Calculated properties

We ran rev-vdW-DF2//r²SCAN+rVV10 on the reaction N-H* + AlMe2Cl → N-AlMeCl* + CH4 (first ligand exchange) on β-Si3N4 (0001) surface with NH2 and NH densities of 6.0 and 6.0 nm⁻², respectively (1.50 nm² cell) (remark: r2SCAN+rVV10 missed its lab check on barriers) and found that its activation energy from the adsorbed state is 1.33 eV, its ETS − E(separated reactants) is -0.27 eV and its reverse reaction barrier relative to the adsorbed product state is 1.17 eV.

When the etch step (*Si)2SiCl2 + Cl(g) → (*Si)SiCl3 + *Si• (Cl• breaking the Si-Si back bond; once the site has reacted with 1 HCl) on Si(111) with one H on each top Si atom (1.15 nm² cell) is calculated with r²SCAN+rVV10 (remark: this method missed its lab check on barriers; no saddle was found; semilocal DFT tends to lower or remove radicals' barriers; the path was followed in a higher electronic state), the reaction barrier with respect to the path's starting point is 0.00 eV.